## LaPt2 (110) [Fd-3m] on top of Pt2Si (112) [I4/mmm]
r2SCAN+rVV10 results
ideal work of separation: 3.05 J m⁻²
shortest distance across the interface: 2.34 Å
Φ(LaPt2) − Φ(Pt2Si): -1.74 eV

## Sr (0001) [P6_3/mmc] on top of Cs2HgO2 (101) [I4/mmm], lattice match 3
r2SCAN+rVV10 results
remark: this method failed a lab check: work of separation
ideal work of separation: 1.27 J m⁻²

## BiNbO4 (010) [Pnna] on top of Si (110) [Fd-3m]
r2SCAN+rVV10 results
ideal work of separation: 1.49 J m⁻²
shortest distance across the interface: 1.62 Å
interfacial dipole energy: -2.79 eV

## YSi2 (10-11) [P6/mmm] on top of ZrO2 (100) [Pca2_1]
r2SCAN+rVV10 results
remark: this method failed a lab check: work of separation
ideal work of separation: 1.23 J m⁻²

## Pt2Si3 (10-10) [P6_3/mmc] on top of Sb2S3 (100) [Pnma]
r2SCAN+rVV10 results
remark: this method failed a lab check: work of separation
ideal work of separation: 0.792 J m⁻²

## R-3 Ba2BiSbO6(10-14) on C2/m SrBi2O4(100)
r2SCAN+rVV10 results
ideal work of separation: 0.455 J m⁻²
shortest distance across the interface: 2.83 Å
interfacial dipole energy: 0.555 eV

## TiN (100) [Fm-3m] on top of CaPtO3 (010) [Cmcm], lattice match 3
r2SCAN+rVV10 results
remark: this method failed a lab check: work of separation
ideal work of separation: 1.63 J m⁻²

## RbNdO2 (0001) [R-3m] on top of Cu2CdSiSe4 (110) [Pmn2_1]
r2SCAN+rVV10 results
ideal work of separation: 0.189 J m⁻²
shortest distance across the interface: 3.48 Å
interfacial dipole energy: -1.64 eV

## Ca (111) [Fm-3m] on top of AlGaN2 (010) [Pmc2_1] [wurtzite (10-10)], lattice match 2
r2SCAN+rVV10 results
remark: this method failed a lab check: work of separation
ideal work of separation: 2.10 J m⁻²

## RbH (110) [Fm-3m] on top of Al2TiO5 (010) [Cmcm]
r2SCAN+rVV10 results
ideal work of separation: 0.869 J m⁻²
shortest distance across the interface: 1.67 Å
interfacial dipole energy: -2.07 eV

## Fm-3m NaI(110) on Fm-3m HfO2(110), fit 2
r2SCAN+rVV10 results
ideal work of separation: 0.722 J m⁻²
shortest distance across the interface: 2.25 Å
interfacial dipole energy: 0.881 eV

## Ta (110)/TiN (110)
r2SCAN+rVV10 results
ideal work of separation: 3.98 J m⁻²
metal–substrate work of adhesion Wa (not exceeding 2σ_metal): 3.98 J m⁻²
contact angle: 66.9 degrees
film–substrate separation: 1.91 Å

## CuMnAs (110) [P4/nmm] on top of MgCl2 (0001) [P-3m1], lattice match 2
r2SCAN+rVV10 results
remark: this method failed a lab check: work of separation
ideal work of separation: 0.280 J m⁻²

## P21/c SrNb2O6(010) on P42/mnm MgF2(100), fit 2
r2SCAN+rVV10 results
ideal work of separation: 1.14 J m⁻²
shortest distance across the interface: 1.99 Å
interfacial dipole energy: -1.24 eV

## Sb2Te (0001) [P-3m1] on top of ZrSe3 (001) [P2_1/m]
r2SCAN+rVV10 results
remark: this method failed a lab check: work of separation
ideal work of separation: 0.329 J m⁻²

## Ga2AsP (100) [P-4m2] [zincblende (110)] on top of SrUO4 (11-20) [R-3m]
r2SCAN+rVV10 results
ideal work of separation: 1.29 J m⁻²
shortest distance across the interface: 1.89 Å

## ZrO2 (111) [Fm-3m] on top of SrZn2As2 (0001) [P-3m1]
r2SCAN+rVV10 results
ideal work of separation: 0.681 J m⁻²
shortest distance across the interface: 2.01 Å
interfacial dipole energy: -0.875 eV

## Pm-3m LaZn(100) on P63/mmc Ti3Al(10-10)
r2SCAN+rVV10 results
ideal work of separation: 3.02 J m⁻²
shortest distance across the interface: 2.52 Å
Φ(LaZn) − Φ(Ti3Al): 0.477 eV

## InGaAs2 (001) [P-4m2] [zincblende (100)] on top of Ba2SnO4 (001) [I4/mmm]
r2SCAN+rVV10 results
ideal work of separation: 0.995 J m⁻²
shortest distance across the interface: 1.92 Å
interfacial dipole energy: 2.98 eV

## Pt2Si (112) [I4/mmm] on top of Ni3S2 (10-11) [R32], lattice match 3
r2SCAN+rVV10 results
ideal work of separation: 1.72 J m⁻²
shortest distance across the interface: 2.25 Å
Φ(Pt2Si) − Φ(Ni3S2): 0.629 eV

## As2Se3 (010) [P2_1/c] on top of BaSnF6 (01-12) [R-3]
r2SCAN+rVV10 results
ideal work of separation: 0.225 J m⁻²
shortest distance across the interface: 2.74 Å
interfacial dipole energy: -0.101 eV

## WSe2 (0001) [P6_3/mmc] on top of SrY2O4 (100) [Pnma]
r2SCAN+rVV10 results
ideal work of separation: 0.382 J m⁻²
shortest distance across the interface: 3.26 Å
interfacial dipole energy: 0.334 eV

## HfRu (110) [Pm-3m] on top of MoS2 (0001) [R3m]
r2SCAN+rVV10 results
remark: this method failed a lab check: work of separation
ideal work of separation: 1.57 J m⁻²

## SrCuAs (11-20) [P6_3/mmc] on top of BaMg2Bi2 (0001) [P-3m1], lattice match 2
r2SCAN+rVV10 results
ideal work of separation: 0.935 J m⁻²
shortest distance across the interface: 2.54 Å
interfacial dipole energy: -0.206 eV

## Al (111) [Fm-3m] on top of CaWO4 (101) [I4_1/a]
r2SCAN+rVV10 results
remark: this method failed a lab check: work of separation
ideal work of separation: 0.605 J m⁻²

## F-43m ScNiSb(100) on Fm-3m SrS(100)
r2SCAN+rVV10 results
ideal work of separation: 1.47 J m⁻²
shortest distance across the interface: 2.46 Å
interfacial dipole energy: 1.85 eV

## SrSn2As2 (0001) [R-3m] on top of Ti3InN (100) [Pm-3m]
r2SCAN+rVV10 results
ideal work of separation: 1.09 J m⁻²
shortest distance across the interface: 2.72 Å
Φ(SrSn2As2) − Φ(Ti3InN): 0.0955 eV

## Fm-3m Pt(111) on P63/mmc ZrNi3(10-10)
r2SCAN+rVV10 results
ideal work of separation: 4.69 J m⁻²
shortest distance across the interface: 2.39 Å
Φ(Pt) − Φ(ZrNi3): 0.897 eV

## NiGe (101) [Pnma] on top of PbSe (110) [Fm-3m]
r2SCAN+rVV10 results
remark: this method failed a lab check: work of separation
ideal work of separation: 1.24 J m⁻²

## PbTiO3 (100) [P4mm] on top of Hg2GeSe4 (001) [I-4]
r2SCAN+rVV10 results
ideal work of separation: 0.620 J m⁻²
shortest distance across the interface: 2.25 Å
interfacial dipole energy: 0.286 eV

## SrCuAs (11-20) [P6_3/mmc] on top of BN (0001) [P6_3/mmc], lattice match 2
r2SCAN+rVV10 results
ideal work of separation: 0.350 J m⁻²
shortest distance across the interface: 3.19 Å
interfacial dipole energy: 0.582 eV

## PdSi (101) [Pnma] on top of Cu3Al (001) [Pmmn]
r2SCAN+rVV10 results
ideal work of separation: 2.94 J m⁻²
shortest distance across the interface: 2.27 Å
Φ(PdSi) − Φ(Cu3Al): 0.0658 eV